crystal	case	method	remark	result
amorphous SiO2	reaction Si-O + H2O → Si-OH + H-O of one molecule with one Si-O bond, at one 1.62 Å bond picked as typical, with the attacked Si bonded to 4 O, and the leaving O to 2 Si at an angle of 128° to the bond	rev-vdW-DF2 on r²SCAN+rVV10 geometries	the same calculation in r2SCAN+rVV10 missed its lab check on reaction energies; a learned potential made the glass	reaction energy (from the free gas and the empty glass, negative if favourable) 0.58 eV
RuO3* dissociation to RuO2* + O* at the (10-11) surface of ruthenium	-	rev-vdW-DF2	this method puts whole depositions too far uphill	reaction energy (each species adsorbed separately) -1.32 eV
CCCHO* → HCO* + C2* on Mo(111)	-	optB88-vdW//rev-vdW-DF2	not checked against measurements	reaction energy (each species adsorbed separately) 0.09 eV
the reaction CCH2OH* → CCHOH* + H* on Ir(111)	-	rev-vdW-DF2	not checked against measurements	reaction energy (each species adsorbed separately) -0.25 eV
surface reaction AlH(Me-amd)(ads) → AlH(ads) + Me-amd(ads) on Rh(111)	Me-amd: N,N'-dimethylacetamidinate	r²SCAN+rVV10//rev-vdW-DF2	this method puts whole depositions too far uphill; the slab's lower magnetic state isn't used	reaction energy (each species adsorbed separately) 0.72 eV